Computed values

- VN [P-6m2], Zn on N's site: PBEsol on r²SCAN geometries (remark: not checked against measurements; a structure wasn't relaxed in its final electronic state) solution energy (against bulk Zn and N2) 9.44 eV
- hexagonal Ta₅N₆ [P6₃/mcm], substitutional Ru on the Ta site, energetically preferred site among the inequivalent ones: RPBE on r²SCAN geometries (remark: not checked against measurements) solution energy (against bulk Ru and bulk Ta) 2.62 eV
- NbB2 [P6/mmm], interstitial F, most stable site, F next to 1 B, F taken from HF with release of H2: PBEsol on rescaled r²SCAN geometries (remark: not checked against measurements; the real crystal is probably full of vacancies, unlike this ideal one) solution energy (without zero-point energy) 6.35 eV, solution energy (with zero-point energy from r2SCAN) 6.32 eV
- interstitially incorporated Sb in amorphous La₂O₃, in charge state -1, EF = (E_VBM + E_CBM)/2, averaged over the most favourable site per cell: HSE06 on r²SCAN geometries (remark: not checked against measurements; a learned potential made the glass; the glass settled further in some cells; this method may prefer other sites) solution energy (against a free Sb atom) -1.17 eV
- orthorhombic molybdenum mononitride [Pnma], Ta interstitial: RPBE on r²SCAN geometries (remark: not checked against measurements; the perfect host can distort, which makes this less sure; it pushes an atom of Mo off its site) solution energy (against bulk Ta) 6.56 eV
- an extra W atom in amorphous Zr2Al2O7, charge +3, Fermi level at mid-gap, mean over cells' lowest sites: HSE06 on r²SCAN geometries (remark: not checked against measurements; a learned potential made the glass) solution energy (against a free W atom) -6.01 eV
- tetragonal niobium trialuminide [I4/mmm], substitutional W on the Nb site: optB86b-vdW on r²SCAN geometries (remark: not checked against measurements) solution energy (against bulk W and bulk Nb) 1.04 eV
- cubic zirconium(IV) carbide [Fm3̄m], substitutional Co on the Zr site: RPBE on r²SCAN geometries (remark: not checked against measurements) solution energy (against bulk Co and bulk Zr) 5.43 eV
- cubic gold dialuminide [Fm3̄m], substitutional Zn on the Al site: PBEsol on r²SCAN geometries (remark: not checked against measurements) solution energy (against bulk Zn and bulk Al) 0.47 eV
- Ta2N [P-31m], Ir on Ta's site, rich limits set by the pure elements or spontaneous vacancies, ignoring other compounds: PBEsol on r²SCAN geometries (remark: not checked against measurements) solution energy (Ta-rich, Ir from bulk Ir) 2.77 eV, solution energy (N-rich, Ir from bulk Ir) 1.19 eV
- interstitial Ti in Si-rich a-SiN:H (13 at.% H), in charge state +4, EF = (E_VBM + E_CBM)/2, averaged over the most favourable site per cell: r²SCAN+rVV10 on r²SCAN geometries (remark: not checked against measurements; the glass is a bond-switching model; charge or spin leaves the guest in some cells; an electronic state is unsure; the guest binds to a flaw of the glass in some cells) solution energy (against bulk Ti) 5.91 eV, solution energy (against a free Ti atom) 1.04 eV
- hexagonal pentatitanium trisilicide [P6₃/mcm], substitutional Rh on the Ti site, lowest-energy inequivalent site, rich limits bounded by the elemental phases or spontaneous vacancy formation, competing compounds not considered: r²SCAN (remark: not checked against measurements) solution energy (Ti-rich, Rh from bulk Rh) 0.01 eV, solution energy (Si-rich, Rh from bulk Rh) -1.29 eV
- cubic RuTi [Pm3̄m], substitutional La on the Ti site: r²SCAN (remark: not checked against measurements) solution energy (against bulk La and bulk Ti) 3.95 eV
- CoSi2 [Fm-3m], Zn on Co's site: RPBE on r²SCAN geometries (remark: not checked against measurements) solution energy (against bulk Zn and bulk Co) 2.17 eV
- cubic ruthenium monoaluminide [Pm3̄m], substitutional La on the Ru site, chemical potentials bounded by the elemental phases or spontaneous vacancy formation, competing compounds not considered: RPBE on r²SCAN geometries (remark: not checked against measurements) solution energy (Ru-rich, La from bulk La) 2.82 eV, solution energy (Al-rich, La from bulk La) 1.55 eV
- cubic tungsten mononitride [Pm3̄m], substitutional K on the W site: RPBE on r²SCAN geometries (remark: not checked against measurements) solution energy (against bulk K and bulk W) 7.53 eV